Simulation summary

Au2In3 (No. 12) by PBEsol => density of states within about 0.2 eV of the Fermi energy 0.392 states/eV per atom
L12 Ni3Fe (Pm-3m), on the lattice of Ni3Al by PBE => density of states within about 0.2 eV of the Fermi energy 0.740 states/eV per atom, spin polarization around the Fermi energy -58.02 %, largest single-site spin moment (m_max) 2.858 μB; vs experiment: unstrained Ni3Fe (Cu3Au type (L1_2), Pm-3m): ordered moment 2.97 μB (for Fe, 298 K, neutron diffraction and magnetization)
Ga2NP (P3m1), +2% biaxial strain in the (0001) plane, other dimensions held by PBE+D3 => density of states within about 0.2 eV of the Fermi energy 0.083 states/eV per atom
SbFeO3 (No. 161), FM state by r2SCAN => density of states within about 0.2 eV of the Fermi energy 0.366 states/eV per atom, spin polarization around the Fermi energy -38.87 %, largest single-site spin moment (m_max) 3.896 μB
PbSi5 (P3m1), +2.4% uniaxial strain along [0001] by LDA => density of states within about 0.2 eV of the Fermi energy 0.190 states/eV per atom
ordered Zr0.5Ti0.5 (No. 221), under an applied pressure of 15 GPa by rSCAN => density of states within about 0.2 eV of the Fermi energy 1.621 states/eV per atom, average band velocity magnitude at EF 3.810 10⁵ m/s
Ta3NbC4 (Cmmm) by PBE => density of states within about 0.2 eV of the Fermi energy 0.332 states/eV per atom
MoTaAs3 (C2/m), +1% uniaxial strain along [100], other dimensions held by PBE => density of states within about 0.2 eV of the Fermi energy 0.442 states/eV per atom, energy difference ΔE with respect to the unstrained lattice 1.022 meV atom⁻¹, uniaxial stress σ (positive in tension) 1.802 GPa
Ta2WCN2 (No. 38), +0.8% (100) biaxial strain by PBE => density of states within about 0.2 eV of the Fermi energy 0.057 states/eV per atom, energy difference ΔE with respect to the unstrained lattice 3.394 meV atom⁻¹, mean in-plane stress σ∥ (positive = tensile) 6.204 GPa
TaSi3C2Ge2 (No. 156), under an applied pressure of 6 GPa by PBEsol => density of states within about 0.2 eV of the Fermi energy 0.435 states/eV per atom
Si2CSn (No. 25), under an applied pressure of 3 GPa by optB86b-vdW => density of states within about 0.2 eV of the Fermi energy 0.252 states/eV per atom, average band velocity magnitude at EF 8.456 10⁵ m/s
Pt3IrGe2Si2 (No. 6) by LDA => density of states within about 0.2 eV of the Fermi energy 0.253 states/eV per atom
NiCu3 (No. 25) by WC => density of states within about 0.2 eV of the Fermi energy 0.546 states/eV per atom
Hf5C2N3 (No. 166) by LDA => density of states within about 0.2 eV of the Fermi energy 0.225 states/eV per atom
PtPb3Se3Te (No. 123) by MS2 => density of states within about 0.2 eV of the Fermi energy 0.348 states/eV per atom
Sr2CrPbO6 (No. 225) by LDA => density of states within about 0.2 eV of the Fermi energy 0.525 states/eV per atom, spin polarization around the Fermi energy 98.51 %, largest single-site spin moment (m_max) 1.799 μB
CaAg (No. 63), -0.5% (001) biaxial strain by LDA => density of states within about 0.2 eV of the Fermi energy 0.569 states/eV per atom, average band velocity magnitude at EF 5.645 10⁵ m/s
LaPt5 (No. 191) by PBE (remark: doubtful) => density of states within about 0.2 eV of the Fermi energy 0.746 states/eV per atom
cubic CaRuO3 (No. 221), lattice fixed to that of SrRuO3 by revTPSS => density of states within about 0.2 eV of the Fermi energy 0.286 states/eV per atom, spin polarization around the Fermi energy -42.90 %, largest single-site spin moment (m_max) 1.429 μB
In2GaP2As (No. 164) by LDA => density of states within about 0.2 eV of the Fermi energy 0.461 states/eV per atom
OsTcO6 (No. 123), under an applied pressure of 4 GPa by PBEsol => density of states within about 0.2 eV of the Fermi energy 0.289 states/eV per atom
Cr4AlSnC2 (No. 187), (0001) plane strained biaxially by +2.4%, remaining dimensions unchanged by PBEsol => density of states within about 0.2 eV of the Fermi energy 0.947 states/eV per atom, spin polarization around the Fermi energy 12.51 %, largest single-site spin moment (m_max) 0.724 μB, energy difference ΔE with respect to the unstrained lattice 15.54 meV atom⁻¹, mean in-plane stress σ∥ (positive = tensile) 7.721 GPa
TiSTe (No. 156) by PBE+rVV10L (remark: doubtful) => density of states within about 0.2 eV of the Fermi energy 0.429 states/eV per atom
WNb2 (No. 69) by PBEsol => density of states within about 0.2 eV of the Fermi energy 0.899 states/eV per atom, average band velocity magnitude at EF 5.749 10⁵ m/s